The (101) surface of Ge2NbRu3 in P4/mmm, tetragonal (thickness t = 11.4 Å) was studied in HSE06, where its vacuum work function equals 4.5 eV. A (110)-oriented slab of SeZr3 (thickness ≈ 8 Å, Ti substituted for the outermost Zr) was studied in r2SCAN (remark: doubtful), where its vacuum work function equals 3.3 eV. Within PBEsol, the (110) surface of MoRh in P4/mmm, tetragonal (thickness t = 7.7 Å) is found to have a vacuum work function of 4.6 eV. Within PBEsol, the (010) surface of HfZr3S6 in C2/m (5.3 Å film) is found to have a vacuum work function of 4.4 eV. Within optPBE-vdW, the (110) surface of AlNb2Ta in P4/mmm, tetragonal (thickness t = 11.9 Å) is found to have a vacuum work function of 4.8 eV. Within SOGGA, a (110) film of CrMnIrSi (about 8 Å thick, with V for the outermost Cr) (remark: doubtful) is found to have a vacuum work function of 4.7 eV. The (110) surface of TiMnPtAl in F-43m (4.2 Å film) was studied in r2SCAN (remark: doubtful), where its vacuum work function equals 4.3 eV. The (10-11) surface of Ge2Mg2Rh3 in R-3m, rhombohedral (thickness t = 10.9 Å) was studied in OFR2, where its vacuum work function equals 4.1 eV. Within r2SCAN, the (001) surface of Ni3P (trinickel phosphide) in Cmcm, orthorhombic (thickness t = 16.4 Å) is found to have a vacuum work function of 4.1 eV. The (010) surface of HfNb2Sn in P21/m, monoclinic (thickness t = 3.6 Å) was studied in r2SCAN, where its vacuum work function equals 3.6 eV. The (010) surface of GePdZr in Pnma, orthorhombic (thickness t = 7.9 Å) was studied in r2SCAN, where its vacuum work function equals 4.3 eV. Within LDA, the (0001) surface of Au6Bi2Ge in P-3m1, trigonal (thickness t = 11.6 Å) is found to have a vacuum work function of 5.3 eV. The (110) surface of MgLaZnIn in F-43m (10.2 Å film) was studied in PBEsol, where its vacuum work function equals 3.8 eV. The (100) surface of AuPd3 in I4/mmm, tetragonal (thickness t = 9.8 Å) was studied in r2SCAN, where its vacuum work function equals 5.2 eV. The (10-10) surface of Al3Au2Hf3Rh in P-62m, hexagonal (thickness t = 11.5 Å) was studied in MS-B86bl, where its vacuum work function equals 3.5 eV. The (100) surface of RhSc3 in Pnma, orthorhombic (thickness t = 9.8 Å) was studied in HSE06, where its vacuum work function equals 3.2 eV. Within r2SCAN, a (10-10)-oriented slab of Ga4MgSr (~12 Å thick, indexed on the ordered crystal's axes, outermost Ga replaced by Al) is found to have a vacuum work function of 4.2 eV. The (110) surface of InPtY2 in P4/mmm, tetragonal (thickness t = 5.0 Å) was studied in PBEsol, where its vacuum work function equals 3.3 eV. The (001) surface of Ge2Sn in Cmcm, orthorhombic (10.3 Å thick hydrogen-passivated film) was studied in rVV10, where its vacuum work function equals 4.1 eV. Within rMS-RPBEl, the (110) surface of AuCaLaPd in F-43m, cubic (thickness t = 10.2 Å) is found to have a vacuum work function of 2.5 eV. A (110)-oriented slab of RuTi (thickness ≈ 9 Å, Ta substituted for the outermost Ti) was studied in PBEsol, where its vacuum work function equals 4.8 eV. A (100)-oriented slab of CoNi4Pt2 (~8 Å thick, indexed on the ordered crystal's axes, outermost Pt replaced by Fe) was studied in HSE06, where its vacuum work function equals 3.9 eV. Within optB86b-vdW, a 2D form of Se4TaW in Pmma, orthorhombic (1 monolayer) is found to have a vacuum work function of 5.5 eV. The (010) surface of Mo4Nb in Fmmm, orthorhombic (thickness t = 9.0 Å) was studied in N12, where its vacuum work function equals 4.2 eV.